Simulation summary

Q: What does r2SCAN+rVV10 give for monoclinic VSbF8 (P2_1)?
A: The net spin moment is 0.00 μB per atom.

Q: What does r2SCAN meta-GGA give for tetragonal CaMn2Si2 (I4/mmm)?
A: The noncollinear (NCL) energy gain ΔE vs. the lowest collinear (CL) state is 0.0 meV per magnetic atom, the non-collinear energy gain ΔE at fixed cell and atomic positions is 0.0 meV per magnetic atom, the energy lowering from the most stable planar or collinear to a non-coplanar spin structure is 0.0 meV per magnetic atom, the energy gain ΔE of the lowest spin order identified, collinear or noncollinear, vs. the candidate's own order is 0.0 meV per magnetic atom, the m_net per magnetic atom (spins free to rotate) is 0.00 Bohr magnetons and the net magnetization after relaxing the spin orientations is 0.00 T.

Q: What does r2SCAN+rVV10 give for tetragonal CdIn2SiAs4 (I-42m)?
A: The net spin moment is 0.00 μB per atom.

Q: What does r2SCAN meta-GGA give for La2Mg3N4 (I4/mmm)?
A: The density ρ is 4.28 g/cm^3, the energy relative to competing phases is 231 meV atom⁻¹, the cohesion energy is 4.53 eV atom⁻¹ and the DOS at EF is 0.01 per eV per atom.

Task: estimate the r2SCAN+U result for orthorhombic NiHf2O6 (P2_12_12_1).
Answer: density ρ 8.52 g/cm^3 and energy relative to competing phases 123 meV atom⁻¹

Task: estimate the r2SCAN+U result for Ba2Mn2Fe7GaO16 (Pc).
Answer: rigidity modulus 46 GPa and tensile modulus 122 GPa

Task: estimate the r2SCAN meta-GGA result for SrV3NSe4 (Pmmn).
Answer: net spin moment 0.00 μB per atom

Q: What does r2SCAN+rVV10 give for orthorhombic Au5SbS4 (Cmc2_1)?
A: The density ρ is 9.46 g/cm^3, the energy relative to competing phases is 155 meV atom⁻¹, the cohesion energy is 3.39 eV atom⁻¹ and the DOS at EF is 0.04 per eV per atom.

Task: estimate the r2SCAN+rVV10 result for orthorhombic Sr5Bi6NiO12Br6 (Amm2).
Answer: calculated bandgap energy 1.67 eV

Task: estimate the HSE06 hybrid DFT result for monoclinic Na10CaIn8TiS20 (P2/m).
Answer: cell volume per atom 21.1 Å³/atom

Task: estimate the a test of r2SCAN+U's magnetic order (no splitting calculated) result for orthorhombic Ni2PtO4 (Pbam) (remark: not an altermagnet).
Answer: mean AM spin splitting at the HSE06 level 0.000 eV

Task: estimate the r2SCAN+rVV10 result for SiO2 (C2).
Answer: formation energy per atom -3.02 eV atom⁻¹
In the lab, SiO2 (alpha, P3121) shows a formation enthalpy of -910.94 kJ/mol (298 K).